Simulation summary

When Be incorporated on the B sublattice adjacent to H in an interstitial position in h-boron nitride (experimental lattice parameters, charge state 0, Cs symmetry) is calculated with HSE06, the hydrogen–nitrogen bond distance in the defect center is 1.028 Å and the H...N separation between the hydrogen of the defect and the closest acceptor it points towards is 2.39 Å.